Computed values

substitutional iron (Fe_In) near the interface in an amorphous HfO2-on-In2O3 stack, both layers amorphous, distance from interface 1 into the amorphous In2O3: 3.0 Å
functional: DFT (r2SCAN)
remark: one site in one model; one charge is only metastable; the glass itself may hold the carrier; includes a wider rearrangement of the stack; involves a charge at which the stack's own anions bond to each other
thermodynamic charge-state transition energy (+4/+3) measured from the valence band top of amorphous In2O3: -0.43 eV